{"compound": "Ni2GaO4", "space_group": "Fd-3m", "system": "(110) surface, ending in half a plane of O over half a plane of NiO and NiGaO2", "method": "r²SCAN", "outer atoms move out from slab middle (O) [Å]": -0.10}
{"compound": "(100) ordered Cd0.5Zn0.5SiAs2 surface", "space_group": "I-4", "system": "terminated by As over As and CdZnSi2, from the bulk band edges", "method": "HSE06", "ionization energy [eV]": 5.31}
{"compound": "(110) ordered Mg0.2Cd0.8O surface", "space_group": "I-4", "system": "terminated by half a layer of O over Cd and O, from the bulk band edges", "method": "HSE06", "ionization energy [eV]": 6.38}
{"compound": "WC-type NbN", "space_group": "P-6m2", "system": "dilute Rh solute", "method": "r²SCAN", "remark": "it replaces Nb", "heat of solution at saturation [eV]": 2.61, "change of volume [Å³ per solute atom]": -0.2, "solute moment [μB]": 0.6}
{"compound": "(101) MgBeSn2P4 surface", "space_group": "I-4", "system": "terminated by half a layer of Mg over P, from the bulk band edges", "method": "r²SCAN", "electron affinity [eV]": 3.52}
{"compound": "(10-1) Ge3SbSe6 surface", "space_group": "P2_1/m", "system": "terminated by Se over Ge", "method": "r2SCAN+rVV10", "outer atoms move out from slab middle (Se) [Å]": 0.01}
{"compound": "wurtzite AlSb", "space_group": "P6_3mc", "system": "aluminum vacancy defect", "method": "HSE06", "remark": "further charges may be stable", "transition level above valence band (-1/-2) [eV]": 0.63, "transition level below conduction band (-1/-2) [eV]": 1.01, "transition level above valence band (-2/-3) [eV]": 1.02, "transition level below conduction band (-2/-3) [eV]": 0.62}
{"compound": "Ba3(VO)2(PO4)4", "space_group": "P-1", "system": "O vacancy, site 2i at 0.47 0.02 0.19", "method": "r2SCAN with HSE06 band edges", "remark": "further charges may be stable", "emission width at 300 K (hole capture at charge +1) [eV]": 0.68}
{"compound": "Sc4SeS5", "space_group": "C2/m", "system": "Sc vacancy, site 4i at 0.49 0 0.73", "method": "r2SCAN with HSE06 band edges", "remark": "further charges may be stable", "unpaired electrons (charge +1)": 0.00, "unpaired electrons (charge -2)": 1, "unpaired electrons (charge -3)": 0.00}
{"compound": "CaW2O6", "space_group": "Pmn2_1", "method": "r²SCAN", "volume [Å³/atom]": 12.6}
{"compound": "(010) KCuAlF6 surface", "space_group": "Pnma", "system": "terminated by half a layer of F over half a layer of AlF2, half a layer of F and KCuF2", "method": "r²SCAN", "surface energy [J/m2]": 0.49}
{"compound": "Na2Ga2GeO6", "space_group": "C2/m", "system": "germanium-on-gallium antisite defect, at the defect's most favorable μ limit", "method": "r2SCAN with HSE06 band edges", "remark": "further charges may be stable", "formation energy with Fermi level in mid gap [eV]": -0.45}